Relaxed structures from a DFT study of interstitial H near the interface of SiO2 on relaxed Si0.75Ge0.25(001)

They can include metastable forms and reference structures, such as a clean host or a free molecule. Learned potentials proposed many of the starting structures, and made any amorphous part.

A periodic cell (Ge24H5O72Si112, charge -1), relaxed in r2SCAN:
213
Lattice="10.9898 0 0 0 10.9898 0 0.0872 0.6446 30.3031" pbc="T T T"
H 2.718 8.338 0.012
O 10.611 5.252 0.122
O 10.904 0.403 0.287
O 5.264 9.132 0.428
O 3.492 10.968 0.365
Ge 6.59 1.22 0.54
Ge 1.711 7.321 0.531
Si 4.677 4.699 0.705
Si 6.551 6.267 0.705
Si 9.855 10.215 0.756
Si 0.941 1.557 0.854
Si 9.487 4.369 0.893
Si 5.755 8.233 1.717
Si 2.726 0.408 1.793
Si 5.584 2.915 1.944
Si 2.859 5.703 1.876
Si 0.095 8.513 1.901
Si 8.194 0.216 2.033
Si 10.8 2.98 2.204
Si 8.187 5.675 2.248
Si 4.196 7.107 3.223
Si 1.525 9.834 3.222
Si 4.134 1.617 3.261
Si 1.431 4.349 3.263
Si 9.673 7.164 3.303
Si 6.93 9.677 3.257
Si 9.505 1.555 3.483
Si 6.917 4.168 3.467
Ge 5.494 0.127 4.593
Si 2.845 8.466 4.628
Ge 0.055 0.149 4.657
Si 2.787 2.98 4.65
Ge 0.04 5.716 4.659
Ge 5.489 5.659 4.674
Si 8.325 8.467 4.708
Si 8.26 2.917 4.883
Ge 6.852 1.501 6.131
Ge 1.424 1.596 6.057
Si 4.114 4.31 6.091
Si 9.67 4.334 6.112
Ge 1.445 7.112 6.057
Ge 6.933 7.062 6.061
Si 4.148 9.799 6.06
Si 9.667 9.801 6.104
Si 2.801 0.187 7.432
Si 5.527 8.453 7.421
Si 8.3 0.164 7.475
Si 5.483 2.941 7.461
Si 0.042 2.962 7.454
Si 2.78 5.693 7.452
Si 8.297 5.689 7.462
Si 0.038 8.45 7.468
Si 4.127 1.575 8.813
Si 9.652 1.587 8.798
Si 1.423 4.309 8.804
Si 6.916 4.299 8.786
Si 4.149 7.091 8.779
Si 9.637 7.079 8.813
Si 1.438 9.809 8.803
Si 6.914 9.785 8.796
Si 2.796 2.965 10.171
Si 8.305 2.965 10.152
Ge 5.51 5.686 10.153
Ge 10.997 5.66 10.175
Si 2.806 8.448 10.172
Si 8.268 8.447 10.168
Ge 0.046 11.186 10.183
Ge 5.53 11.175 10.172
Si 9.626 9.797 11.53
Ge 1.446 1.619 11.61
Ge 6.935 1.622 11.567
Si 4.136 4.317 11.557
Si 9.632 4.287 11.585
Ge 1.423 7.051 11.568
Ge 6.897 7.082 11.588
Si 4.16 9.796 11.571
Si 5.546 3.033 12.927
Si 8.271 5.658 12.93
Si 10.952 8.407 12.884
Si 2.85 11.192 12.942
Si 8.327 11.2 12.901
Si 0.037 2.991 12.995
Si 2.777 5.637 12.963
Si 5.484 8.44 12.98
Si 1.368 9.791 14.135
Si 6.99 9.795 14.215
Si 4.23 1.65 14.27
Si 9.657 1.596 14.3
Si 6.872 4.402 14.348
Si 4.094 7.019 14.317
Si 9.615 7.01 14.285
Si 1.429 4.305 14.418
Si 2.636 8.411 15.549
Si 8.286 3.011 15.587
Si 8.239 8.38 15.621
Ge 0.073 11.15 15.624
Ge 5.684 11.217 15.588
Si 2.815 2.856 15.734
Ge 11.019 5.741 15.786
Ge 5.565 5.857 15.813
Ge 3.829 10.099 16.66
Si 2.041 0.81 16.804
Si 6.161 8.076 16.765
Si 10.054 9.338 16.791
Si 0.831 7.717 16.941
Si 7.11 1.597 16.977
Si 4.236 4.264 17.039
Ge 9.749 4.109 17.142
H 10.793 3.052 17.535
O 8.354 0.983 17.899
H 4.001 9.779 18.142
O 3.294 5.092 18.16
Si 5.477 2.64 18.257
O 7.38 5.753 18.289
O 9.709 9.764 18.364
O 1.862 0.69 18.479
O 6.46 8.18 18.457
H 6.98 6.581 18.614
O 1.029 7.593 18.602
O 4.371 1.498 18.7
Si 8.734 5.237 19.005
Si 8.849 10.949 19.04
O 0.897 5.096 19.316
Si 2.915 1.504 19.399
O 2.285 2.972 19.407
Si 2.405 4.549 19.396
O 9.713 6.475 19.459
Si 0.328 6.574 19.643
O 6.107 3.126 19.678
O 7.498 10.352 19.704
Si 6.535 9.073 19.793
O 9.75 0.702 20.185
O 5.075 9.613 20.294
O 8.209 4.54 20.405
Si 6.676 4.142 20.772
O 3.043 4.953 20.819
O 3.1 1.03 20.928
O 5.645 5.396 20.87
O 3.913 7.388 20.97
O 7.101 8.091 20.967
O 0.736 6.909 21.174
Si 4.207 5.868 21.422
Si 4.252 8.877 21.484
Si 10.235 11.272 21.671
O 9.842 9.712 21.842
O 2.893 9.631 21.895
O 0.829 11.389 21.977
Si 2.423 11.173 22.113
O 6.702 3.38 22.189
Si 6.766 8.083 22.548
Si 0.458 6.627 22.732
O 9.432 1.133 22.788
O 5.292 8.751 22.751
O 4.096 5.765 23.033
O 6.817 6.558 23.05
O 10.933 5.142 23.134
O 10.167 7.499 23.156
Si 9.483 8.934 23.202
O 7.88 8.897 23.386
O 2.954 0.61 23.581
O 1.798 6.939 23.599
Si 6.329 3.056 23.712
O 4.945 2.256 23.831
Si 9.034 1.816 24.192
Si 3.132 6.265 24.232
O 7.456 2.072 24.294
O 9.836 3.187 24.331
Si 10.037 4.764 24.434
O 6.266 4.447 24.548
Si 7.058 5.857 24.483
O 10.112 9.629 24.485
O 8.63 5.542 24.589
Si 3.887 1.368 24.659
O 2.783 4.981 25.135
O 3.912 7.344 25.155
O 9.387 0.916 25.48
O 2.962 2.389 25.501
O 6.502 6.893 25.61
O 4.618 11.377 25.737
O 10.852 5.106 25.784
Si 10.145 10.531 25.786
O 0.722 10.782 26.069
Si 3.138 3.83 26.195
Si 5.111 7.476 26.244
O 5.207 9.02 26.725
O 4.6 4.01 26.863
O 9.459 9.801 27.064
Si 4.491 10.438 27.065
Si 10.572 5.094 27.366
O 2.917 10.221 27.368
O 2.16 3.912 27.454
O 4.803 6.556 27.541
Si 1.467 10.883 27.494
O 9.072 5.615 27.699
O 1.451 1.434 27.92
O 10.722 3.583 27.985
Si 5.119 5.031 28.005
O 0.649 6.137 28.021
O 6.695 4.696 28.114
Si 1.202 2.965 28.319
O 5.086 11.095 28.44
Si 10.054 9.528 28.542
O 0.621 10.009 28.559
Si 7.939 5.42 28.833
O 10.071 7.981 28.958
Si 0.296 6.969 29.372
O 4.426 4.849 29.456
O 7.369 6.807 29.494
H 7.378 2.393 29.602
O 9.229 10.347 29.661
O 1.551 3.093 29.882
O 8.549 4.475 30.017
Si 5.059 11.234 30.082

A periodic cell (Ge24H5O72Si112, charge -1), relaxed in r2SCAN:
213
Lattice="10.9898 0 0 0 10.9898 0 0.0872 0.6446 30.3031" pbc="T T T"
H 2.727 8.344 0.029
O 10.636 5.241 0.133
O 10.917 0.375 0.298
O 5.283 9.127 0.426
O 3.501 10.953 0.384
Ge 6.597 1.212 0.541
Ge 1.724 7.32 0.547
Si 4.688 4.708 0.711
Si 6.565 6.272 0.723
Si 0.955 1.538 0.836
Si 9.863 10.198 0.775
Si 9.498 4.367 0.894
Si 5.764 8.236 1.726
Si 2.733 0.402 1.805
Si 5.59 2.911 1.943
Si 2.871 5.702 1.892
Si 0.106 8.503 1.921
Si 8.2 0.21 2.042
Si 10.817 2.969 2.19
Si 8.203 5.668 2.259
Si 4.206 7.108 3.236
Si 1.533 9.829 3.237
Si 4.143 1.613 3.269
Si 1.44 4.339 3.267
Si 9.684 7.154 3.32
Si 6.937 9.673 3.271
Si 9.521 1.551 3.482
Si 6.926 4.162 3.47
Ge 5.501 0.121 4.607
Si 2.855 8.461 4.643
Ge 0.062 0.143 4.667
Si 2.794 2.972 4.659
Ge 0.049 5.702 4.671
Ge 5.501 5.654 4.683
Si 8.333 8.458 4.722
Si 8.272 2.91 4.885
Ge 6.867 1.494 6.139
Ge 1.433 1.587 6.07
Si 4.124 4.302 6.097
Si 9.679 4.322 6.125
Ge 1.457 7.101 6.067
Ge 6.943 7.05 6.079
Si 4.156 9.791 6.078
Si 9.677 9.792 6.114
Si 2.807 0.177 7.45
Si 5.536 8.443 7.441
Si 0.049 2.949 7.468
Si 5.495 2.934 7.467
Si 2.791 5.681 7.461
Si 8.306 5.673 7.481
Si 0.048 8.438 7.478
Si 8.311 11.145 7.485
Si 4.137 1.573 8.82
Si 9.658 1.573 8.814
Si 1.432 4.298 8.813
Si 6.925 4.278 8.806
Si 4.16 7.072 8.794
Si 9.648 7.069 8.825
Si 1.442 9.796 8.822
Si 6.928 9.778 8.81
Si 8.308 2.937 10.179
Si 2.803 2.956 10.182
Ge 11.003 5.642 10.187
Ge 5.523 5.67 10.173
Si 2.818 8.433 10.183
Si 8.281 8.439 10.181
Ge 0.046 11.172 10.205
Ge 5.545 11.178 10.18
Ge 1.451 1.608 11.619
Ge 6.948 1.592 11.617
Si 4.15 4.297 11.577
Si 9.636 4.27 11.601
Ge 1.434 7.031 11.576
Ge 6.916 7.07 11.6
Si 4.179 9.792 11.56
Si 9.623 9.785 11.563
Si 10.972 8.395 12.888
Si 2.871 11.179 12.928
Si 5.547 3.01 12.965
Si 11.013 2.962 13.008
Si 2.786 5.617 12.975
Si 8.276 5.64 12.953
Si 5.518 8.46 12.971
Si 8.323 11.159 12.979
Si 1.39 9.787 14.118
Si 4.256 1.581 14.292
Si 9.628 1.607 14.346
Si 9.648 6.987 14.288
Si 4.089 7.082 14.269
Si 6.949 9.786 14.326
Si 1.43 4.27 14.409
Si 6.882 4.389 14.38
Si 2.665 8.437 15.547
Si 8.336 8.395 15.649
Ge 0.081 11.142 15.596
Si 2.799 2.807 15.704
Si 8.226 2.959 15.696
Ge 5.448 5.841 15.739
Ge 5.702 11.257 15.728
Ge 0.059 5.712 15.802
Ge 3.765 10.163 16.701
Si 2.003 0.812 16.827
Si 10.171 9.322 16.807
Si 4.243 4.179 16.947
Si 0.906 7.685 16.937
Ge 9.76 4.095 17.149
Si 6.892 7.223 17.112
Si 7.095 1.597 17.249
H 5.409 3.319 17.305
H 10.794 3.053 17.595
O 8.488 0.814 17.807
O 7.589 6.103 18.052
O 3.447 4.849 18.235
O 6.272 8.304 18.195
H 3.912 9.745 18.156
O 9.913 9.714 18.391
O 1.794 0.68 18.483
O 1.105 7.619 18.599
O 4.256 1.584 18.68
Si 8.745 5.361 18.898
Si 8.943 10.848 19.021
O 0.986 5.138 19.222
Si 5.832 1.704 19.308
Si 2.837 1.505 19.42
Si 2.426 4.458 19.424
O 9.789 6.496 19.445
O 2.089 2.915 19.511
Si 0.404 6.583 19.63
O 7.649 10.099 19.625
O 5.784 3.342 19.686
Si 6.509 8.978 19.65
O 9.765 0.664 20.187
O 8.025 4.688 20.194
O 5.073 9.549 20.191
Si 6.549 4.27 20.727
O 7.014 7.919 20.787
O 3.118 1.029 20.936
O 3.017 4.885 20.861
O 5.575 5.548 20.921
O 3.731 7.396 20.872
O 0.768 6.858 21.183
Si 4.099 5.921 21.415
Si 4.213 8.85 21.381
Si 10.273 11.277 21.675
O 2.902 9.645 21.866
O 9.961 9.704 21.857
O 0.859 11.44 21.996
O 6.745 3.505 22.141
Si 2.446 11.181 22.124
Si 6.75 7.997 22.383
O 5.266 8.628 22.619
Si 0.41 6.605 22.731
O 9.45 1.13 22.781
O 4.015 5.883 23.029
O 6.906 6.525 23.002
O 10.908 5.113 23.143
O 10.071 7.441 23.074
O 7.827 8.926 23.143
Si 9.436 8.9 23.139
O 2.99 0.592 23.594
Si 6.339 3.103 23.639
O 4.983 2.245 23.738
O 1.699 6.976 23.655
Si 9.046 1.809 24.186
O 7.486 2.154 24.236
Si 3.067 6.336 24.253
O 9.912 3.136 24.402
O 6.196 4.47 24.509
Si 10.035 4.728 24.458
Si 7.046 5.849 24.454
O 9.945 9.495 24.523
Si 3.939 1.395 24.623
O 8.599 5.452 24.623
O 2.769 5.033 25.149
O 3.857 7.408 25.177
O 3.02 2.439 25.443
O 9.312 0.849 25.453
O 6.47 6.918 25.543
O 4.671 11.436 25.731
O 10.85 5.138 25.79
Si 10.058 10.46 25.773
O 0.65 10.697 26.007
Si 3.147 3.863 26.177
Si 5.101 7.513 26.216
O 5.213 9.057 26.698
O 4.596 4.056 26.867
Si 4.489 10.473 27.034
O 9.407 9.78 27.096
O 2.902 10.267 27.278
O 2.15 3.888 27.425
Si 10.576 5.12 27.372
Si 1.424 10.866 27.412
O 4.828 6.601 27.529
O 9.081 5.652 27.713
O 1.357 1.424 27.809
O 10.71 3.608 27.989
Si 5.126 5.076 28
O 0.666 6.149 28.029
O 6.699 4.726 28.115
Si 1.18 2.945 28.276
O 5.054 11.095 28.441
O 0.621 9.996 28.518
Si 10.052 9.517 28.552
Si 7.945 5.443 28.839
O 10.082 7.977 28.991
Si 0.313 6.968 29.387
O 4.432 4.897 29.454
O 7.376 6.825 29.512
H 7.393 2.392 29.611
O 9.239 10.335 29.681
O 1.566 3.025 29.835
O 8.553 4.489 30.018
Si 5.061 11.227 30.08

A periodic cell (Ge24H5O72Si112, net moment 1 μB), relaxed in r2SCAN:
213
Lattice="10.9898 0 0 0 10.9898 0 0.0872 0.6446 30.3031" pbc="T T T"
H 2.734 8.335 0.035
O 10.629 5.245 0.126
O 10.92 0.374 0.289
O 5.279 9.114 0.434
O 3.503 10.946 0.376
Ge 6.605 1.198 0.541
Ge 1.729 7.311 0.547
Si 4.69 4.695 0.698
Si 6.567 6.255 0.719
Si 0.956 1.538 0.828
Si 9.868 10.194 0.766
Si 9.503 4.356 0.889
Si 5.768 8.219 1.726
Si 2.732 0.394 1.795
Si 5.59 2.896 1.932
Si 2.874 5.685 1.885
Si 0.106 8.493 1.913
Si 8.205 0.195 2.041
Si 10.819 2.959 2.19
Si 8.202 5.65 2.256
Si 4.209 7.085 3.234
Si 1.535 9.816 3.228
Si 4.146 1.597 3.262
Si 1.444 4.323 3.265
Si 9.687 7.138 3.311
Si 6.943 9.655 3.268
Si 9.524 1.536 3.48
Si 6.924 4.141 3.463
Ge 5.501 0.101 4.598
Si 2.853 8.442 4.634
Ge 0.063 0.124 4.663
Si 2.796 2.951 4.655
Ge 5.5 5.627 4.679
Ge 0.05 5.686 4.664
Si 8.335 8.436 4.718
Si 8.268 2.89 4.88
Ge 6.865 1.469 6.132
Ge 1.436 1.563 6.065
Si 4.125 4.276 6.097
Si 9.678 4.302 6.115
Ge 6.946 7.021 6.069
Ge 1.457 7.081 6.061
Si 4.158 9.768 6.068
Si 9.679 9.77 6.111
Si 5.535 8.41 7.424
Si 2.808 11.139 7.444
Si 0.046 2.926 7.457
Si 5.493 2.902 7.468
Si 8.307 5.647 7.478
Si 2.788 5.656 7.456
Si 0.048 8.414 7.475
Si 8.307 11.118 7.479
Si 4.137 1.535 8.823
Si 9.659 1.549 8.803
Si 6.925 4.25 8.801
Si 1.426 4.271 8.805
Si 4.16 7.046 8.786
Si 9.651 7.041 8.825
Si 6.922 9.739 8.793
Si 1.446 9.767 8.819
Si 2.794 2.924 10.172
Si 8.309 2.908 10.172
Ge 5.515 5.635 10.164
Ge 11.009 5.616 10.189
Si 2.82 8.4 10.183
Si 8.274 8.409 10.172
Ge 0.045 11.146 10.193
Ge 5.536 11.117 10.174
Si 9.624 9.759 11.542
Ge 6.944 1.539 11.581
Ge 1.449 1.576 11.616
Si 9.634 4.244 11.595
Si 4.133 4.263 11.564
Ge 1.446 7.001 11.584
Ge 6.905 7.038 11.586
Si 4.168 9.747 11.585
Si 5.531 2.946 12.907
Si 8.269 5.616 12.935
Si 10.968 8.374 12.872
Si 2.849 11.142 12.947
Si 11.026 2.944 13.001
Si 2.798 5.586 12.996
Si 5.5 8.387 12.992
Si 8.322 11.126 12.957
Si 1.369 9.746 14.144
Si 4.247 1.562 14.287
Si 9.66 1.558 14.321
Si 6.839 4.327 14.296
Si 4.113 6.995 14.348
Si 9.647 6.971 14.265
Si 6.97 9.712 14.29
Si 1.432 4.245 14.426
Si 8.228 2.959 15.568
Si 8.337 8.341 15.649
Si 2.647 8.383 15.567
Ge 0.072 11.11 15.644
Si 2.817 2.795 15.733
Ge 5.667 11.135 15.663
Ge 0.062 5.735 15.782
Ge 5.548 5.75 15.803
Ge 3.739 10.109 16.718
Si 2.004 0.798 16.851
Si 10.082 9.332 16.87
Si 7.092 1.558 17.008
Si 4.199 4.206 17.042
Si 0.859 7.704 16.965
Ge 9.594 4.228 17.063
Si 6.667 7.538 17.076
H 10.501 3.211 17.773
O 8.346 0.983 17.937
O 3.26 5.067 18.14
H 3.919 9.704 18.174
Si 5.438 2.6 18.259
O 6.408 8.681 18.285
O 9.661 9.761 18.425
O 1.822 0.688 18.521
O 7.312 6.401 18.456
O 1.096 7.583 18.618
O 4.338 1.458 18.702
Si 8.675 5.45 18.909
Si 8.87 10.998 19.108
O 0.85 5.088 19.291
H 6.953 6.767 19.296
Si 2.894 1.497 19.43
O 2.275 2.969 19.422
Si 2.363 4.546 19.382
O 9.735 6.564 19.435
Si 0.356 6.586 19.649
O 6.037 3.135 19.677
Si 6.484 9.283 19.77
O 7.54 10.485 19.894
O 9.828 0.766 20.192
O 8.046 4.718 20.221
O 5.027 9.756 20.312
Si 6.592 4.194 20.733
O 2.973 5.003 20.8
O 5.557 5.442 20.805
O 6.969 8.071 20.784
O 3.87 7.455 20.851
O 3.116 1.051 20.957
O 0.747 6.902 21.177
Si 4.126 5.947 21.373
Si 4.207 8.92 21.445
Si 10.278 11.335 21.694
O 9.944 9.758 21.827
O 2.851 9.651 21.9
O 0.856 0.503 22.041
O 6.745 3.465 22.148
Si 2.438 11.206 22.153
Si 6.743 8.067 22.411
Si 0.431 6.643 22.737
O 5.269 8.705 22.678
O 9.421 1.161 22.793
O 6.885 6.556 22.933
O 4.053 5.887 22.981
O 10.921 5.153 23.126
O 10.113 7.504 23.091
Si 9.464 8.957 23.136
O 7.851 8.953 23.16
O 3.015 0.599 23.606
O 1.75 6.987 23.619
Si 6.342 3.116 23.672
O 4.99 2.261 23.762
Si 9.057 1.846 24.211
Si 3.107 6.328 24.226
O 7.497 2.195 24.285
O 9.927 3.174 24.376
Si 10.047 4.765 24.44
Si 7.055 5.89 24.404
O 6.196 4.518 24.473
O 8.605 5.49 24.549
O 9.978 9.59 24.493
Si 3.949 1.403 24.65
O 2.795 5.021 25.106
O 3.896 7.397 25.145
O 9.346 0.904 25.48
O 3.013 2.44 25.45
O 6.503 6.968 25.487
O 4.69 11.447 25.746
O 10.845 5.179 25.774
Si 10.09 10.507 25.782
O 0.681 10.73 26.012
Si 3.156 3.871 26.171
Si 5.131 7.524 26.195
O 5.229 9.063 26.681
O 4.613 4.06 26.841
Si 4.507 10.473 27.045
O 9.432 9.793 27.079
O 2.921 10.264 27.281
O 2.165 3.914 27.42
Si 10.582 5.127 27.361
Si 1.451 10.88 27.425
O 4.876 6.595 27.494
O 9.085 5.648 27.702
O 1.405 1.439 27.819
O 10.725 3.606 27.95
Si 5.149 5.07 27.984
O 0.673 6.147 28.026
O 6.717 4.704 28.102
Si 1.197 2.962 28.27
O 5.077 11.085 28.448
Si 10.067 9.524 28.542
O 0.634 10.01 28.517
Si 7.955 5.427 28.834
O 10.095 7.981 28.97
O 4.442 4.905 29.431
Si 0.317 6.968 29.383
O 7.379 6.805 29.507
H 7.402 2.37 29.608
O 9.245 10.335 29.669
O 1.556 3.047 29.835
O 8.567 4.471 30.008
Si 5.069 11.215 30.089

A periodic cell (Ge24H5O72Si112, charge +1), relaxed in r2SCAN:
213
Lattice="10.9898 0 0 0 10.9898 0 0.0872 0.6446 30.3031" pbc="T T T"
H 2.735 8.343 0.044
O 10.639 5.248 0.144
O 10.912 0.366 0.306
O 5.289 9.124 0.436
O 3.514 10.953 0.382
Ge 6.611 1.209 0.549
Ge 1.728 7.316 0.544
Si 4.69 4.703 0.703
Si 6.569 6.26 0.716
Si 0.953 1.53 0.83
Si 9.862 10.187 0.785
Si 9.506 4.36 0.895
Si 5.772 8.225 1.725
Si 2.737 0.399 1.796
Si 5.592 2.906 1.938
Si 2.873 5.695 1.887
Si 0.109 8.492 1.923
Si 8.203 0.203 2.052
Si 10.823 2.962 2.191
Si 8.202 5.659 2.258
Si 4.208 7.098 3.233
Si 1.537 9.823 3.233
Si 4.145 1.607 3.265
Si 1.443 4.332 3.265
Si 9.684 7.145 3.318
Si 6.94 9.663 3.274
Si 9.524 1.546 3.484
Si 6.923 4.156 3.469
Ge 5.499 0.111 4.601
Si 2.856 8.454 4.637
Ge 0.064 0.135 4.665
Si 2.796 2.965 4.657
Ge 5.498 5.646 4.681
Ge 0.049 5.692 4.666
Si 8.334 8.448 4.722
Si 8.27 2.903 4.883
Ge 6.863 1.484 6.132
Ge 1.433 1.579 6.066
Si 4.123 4.295 6.096
Si 9.677 4.315 6.121
Ge 6.94 7.041 6.075
Ge 1.455 7.093 6.059
Si 4.155 9.783 6.074
Si 9.677 9.784 6.112
Si 2.805 0.168 7.445
Si 5.533 8.434 7.436
Si 0.046 2.94 7.463
Si 5.491 2.922 7.463
Si 2.785 5.674 7.457
Si 8.303 5.664 7.477
Si 0.046 8.428 7.472
Si 8.306 11.136 7.481
Si 4.131 1.563 8.818
Si 9.657 1.563 8.809
Si 1.424 4.29 8.81
Si 6.923 4.265 8.8
Si 4.154 7.066 8.789
Si 9.644 7.061 8.819
Si 1.44 9.785 8.814
Si 6.921 9.771 8.806
Si 2.793 2.945 10.178
Si 8.307 2.926 10.176
Ge 10.995 5.635 10.183
Ge 5.513 5.653 10.158
Si 2.812 8.424 10.18
Si 8.276 8.432 10.172
Ge 0.041 11.157 10.196
Ge 5.534 11.167 10.178
Ge 1.442 1.595 11.613
Ge 6.944 1.579 11.608
Si 4.14 4.287 11.566
Si 9.629 4.262 11.599
Ge 1.425 7.024 11.57
Ge 6.906 7.054 11.576
Si 4.163 9.788 11.563
Si 9.621 9.774 11.554
Si 5.539 3 12.949
Si 8.268 5.642 12.941
Si 5.504 8.432 12.947
Si 10.963 8.385 12.885
Si 2.846 11.167 12.943
Si 11.013 2.952 13.005
Si 2.777 5.602 12.966
Si 8.32 11.148 12.969
Si 1.362 9.776 14.135
Si 4.254 1.585 14.289
Si 9.635 1.585 14.343
Si 9.647 6.97 14.279
Si 4.063 7.077 14.258
Si 6.966 9.727 14.284
Si 1.423 4.267 14.411
Si 6.855 4.392 14.36
Si 2.631 8.411 15.551
Si 8.336 8.361 15.649
Ge 0.049 11.115 15.638
Si 2.768 2.765 15.723
Si 8.268 3.023 15.66
Ge 5.473 5.888 15.741
Ge 5.657 11.142 15.661
Ge 0.053 5.708 15.803
Ge 3.735 10.116 16.72
Si 1.977 0.771 16.856
Si 4.006 4.398 16.881
Si 10.123 9.299 16.86
Si 7.197 1.457 16.994
Si 0.88 7.673 16.96
Ge 9.75 4.131 17.187
Si 6.898 7.255 17.16
H 10.748 3.059 17.639
H 5.245 3.591 17.571
O 8.468 0.857 17.856
O 7.51 6.096 18.12
O 3.268 5.022 18.199
O 6.326 8.394 18.203
H 3.933 9.727 18.175
O 9.764 9.672 18.439
O 1.815 0.653 18.522
Si 5.662 2.326 18.483
O 1.109 7.579 18.611
O 4.281 1.533 18.661
Si 8.726 5.405 18.931
Si 8.893 10.873 19.083
O 0.849 5.109 19.31
Si 2.844 1.498 19.439
O 2.178 2.944 19.41
Si 2.328 4.516 19.439
O 9.739 6.574 19.451
Si 0.354 6.612 19.669
Si 6.475 9.058 19.678
O 7.488 10.317 19.673
O 6.104 2.994 19.852
O 9.751 0.685 20.208
O 8.07 4.682 20.233
O 5.024 9.592 20.195
Si 6.654 4.176 20.823
O 2.968 4.915 20.848
O 5.535 5.334 20.824
O 7.009 7.985 20.78
O 3.145 1.046 20.939
O 3.839 7.362 20.878
O 0.766 6.93 21.187
Si 4.129 5.866 21.416
Si 4.211 8.848 21.401
Si 10.273 11.29 21.706
O 2.882 9.636 21.842
O 9.94 9.718 21.848
O 0.871 11.454 21.971
Si 2.455 11.18 22.131
O 6.848 3.483 22.246
Si 6.748 8.009 22.392
O 5.279 8.677 22.626
O 9.453 1.133 22.814
Si 0.473 6.654 22.754
O 6.844 6.505 22.948
O 4.069 5.812 23.019
O 10.971 5.16 23.129
O 10.161 7.503 23.145
O 7.848 8.885 23.162
Si 9.457 8.928 23.166
O 3.029 0.593 23.577
O 1.803 7 23.613
Si 6.391 3.088 23.748
O 5.025 2.244 23.775
Si 9.097 1.834 24.232
O 7.523 2.124 24.342
O 9.921 3.194 24.325
Si 3.134 6.319 24.251
Si 10.069 4.777 24.43
Si 7.074 5.876 24.432
O 8.638 5.522 24.531
O 9.919 9.608 24.514
Si 3.954 1.394 24.643
O 6.251 4.484 24.561
O 3.941 7.399 25.137
O 2.79 5.039 25.151
O 3.016 2.447 25.419
O 9.463 0.944 25.516
O 6.536 6.967 25.509
O 4.664 11.429 25.749
O 10.855 5.159 25.779
Si 10.115 10.499 25.808
O 0.719 10.629 26.024
Si 3.153 3.858 26.181
Si 5.16 7.521 26.208
O 5.248 9.06 26.7
O 4.605 4.037 26.862
O 9.431 9.812 27.105
Si 4.517 10.465 27.061
O 2.939 10.241 27.337
O 2.153 3.88 27.419
Si 10.581 5.111 27.365
Si 1.46 10.84 27.446
O 4.883 6.582 27.494
O 9.083 5.638 27.7
O 1.374 1.41 27.794
O 10.711 3.589 27.955
Si 5.148 5.058 27.992
O 0.671 6.128 28.036
O 6.715 4.691 28.116
Si 1.179 2.93 28.263
O 5.098 11.1 28.451
Si 10.062 9.517 28.564
O 0.633 9.996 28.552
Si 7.955 5.422 28.835
O 10.089 7.968 28.972
O 4.438 4.907 29.44
Si 0.316 6.961 29.384
O 7.38 6.803 29.507
H 7.413 2.386 29.623
O 9.238 10.317 29.696
O 1.551 3.016 29.825
O 8.572 4.476 30.015
Si 5.079 11.226 30.091
